Computed values

SrTaO2N (space group P4/mbm) by r2SCAN → ε_elec from r2SCAN 7.52
Fe4W7N12 (space group P-31m) by the learned potential PET-OMATPES, at its own relaxed structure and not DFT's → equilibrium volume predicted by a machine-learned interatomic potential 10.53 Å³/atom, formation energy from a machine learning potential at its own optimized geometries -0.321 eV atom⁻¹, MLIP energy above competing phases (MLIP-relaxed structures) 98 meV per atom
NaLi2Sb (space group Fm-3m) by r2SCAN → D_calc 3.34 g/cm³, energy above the convex hull of competing phases -12 meV per atom, energy of cohesion 2.39 eV atom⁻¹
L10 NiCu (space group P4/mmm) by r2SCAN → net magnetization 0.18 μB/atom